Calculated properties

Crystal; Symmetry; Case; Functional; Remark; Result
wurtzite GaN; -; rhenium at the gallium position, charge +3, spin 1/2, about Cs symmetry, nucleus: Ga with 4 N at 1.91 to 2.08 Å, 3.25 Å from the atom with the most spin, mean of 2 alike; HSE06; -; "quadrupole coupling eQVzz/h of ⁶⁹Ga 43.4 MHz; field-gradient asymmetry η 0.23; net spin on the atom (in its Voronoi cell) 0.012 electrons; net s spin on the atom (in its PAW sphere) 0.004 electrons; net p spin on the atom (in its PAW sphere) 0.009 electrons; net d spin on the atom (in its PAW sphere) 0.002 electrons"
beta-Ga2O3; C2/m; Ir on Ga's site, charge +1, spin 1/2, on the Ga site with 6 O at a mean 2.00 Å, about Cs symmetry, nucleus: Ga with 4 O at 1.82 to 1.88 Å, 3.37 Å from the atom with the most spin, mean of 2 alike; r2SCAN on HSE06 geometries; the sign means little, as η is near 1; quadrupole coupling eQVzz/h of ⁶⁹Ga -20.9 MHz